First-principles data

compound  functional  remark  result
single adatom of Cu on Ta(110) with one quarter of its top-layer sites taken by Al  r2SCAN+rVV10  the added element's arrangement is assumed  shortest adatom–Ta bond length at the global-minimum site 2.55 angstrom; adatom z coordinate at its ground-state site, with the clean surface's topmost atom at z = 0 1.67 angstrom; Bader charge at the lowest-energy site -0.60 e; abs(μ_spin) on the adatom (Hirshfeld, lowest site) 0.00 μB
individual Cr adatom on the bare Ta-terminated (0001) face of θ-phase TaN  rev-vdW-DF2  -  d_TS(ad–Ta), shortest, lowest-barrier hop 2.61 angstrom; perpendicular height at the transition state for the most favourable hop, referenced to the clean surface's highest atom 2.11 angstrom; Bader charge at the transition state of the lowest-barrier hop 0.05 e; abs(m_s) of the adatom from Hirshfeld partitioning, saddle point of the lowest-barrier hop 3.76 μB